{"compound": "OH-terminated amorphous SiO2 (4.1 OH nm⁻²)", "system": "reaction (O)2SiH(NMe2)* + H2O → (O)2SiH(OH)* + HNMe2 (co-reactant's ligand exchange; following O-H* + SiH(NMe2)3 → O-SiH(NMe2)2* + HNMe2 and then O-H* + O-SiH(NMe2)2* → (O)2SiH(NMe2)* + HNMe2; the grafted Si is bonded to two O of the surface), 1.45 nm² cell", "method": "HSE06-D3(BJ)//r2SCAN+rVV10 with a ωB97M-V cluster correction", "remark": "not checked against measurements; one patch of a glass that a learned potential made", "adsorption energy prior to reaction (negative values indicate binding) [eV]": -0.53, "reaction energy from separated reactants to separated products [eV]": -0.30, "pre-desorption reaction energy E_rxn (vs. separated reactants) [eV]": -0.94, "desorption energy E_des of the gaseous product [eV]": 0.65}
{"compound": "slab of Ge(110) whose top-layer atoms are each capped with one H", "system": "etch step (*Ge)(*GeH)2Ge• + Cl2(g) → (*Ge)(*GeH)2GeCl + Cl(g) (the dangling bond taking Cl from Cl2), 1.36 nm² cell", "method": "r2SCAN+rVV10", "remark": "not checked against measurements; without the halogen atom's spin-orbit coupling", "pre-reaction adsorption energy (negative = favorable) [eV]": -0.26}